Calculated properties

Calculations on a V_O + NH complex near the a-HfO₂/a-InGa₃Zn₂O₈ interface (0.2 Å deep in a-HfO₂, measured from interface 1) with r²SCAN (remark: one site in one model; shallow levels aren't counted; the passivant doesn't stay bonded at the defect; includes a wider rearrangement of the stack) yield an only stable charge state within the gap of amorphous InGa₃Zn₂O₈ of 4 e.

With r²SCAN, we obtain for oxygen vacancy (V_O) close to the interface between amorphous Al₂O₃ and amorphous InGa₃Zn₂O₈ (at a depth of 3.0 Å in amorphous Al₂O₃ from interface 1, 3-fold coordinated by Al) (remark: one site in one model; shallow levels aren't counted; a nearby site is lower; a lower state of another sort isn't counted; a lower structure may be missing) an only stable charge state within the gap of amorphous InGa₃Zn₂O₈ of 2 e.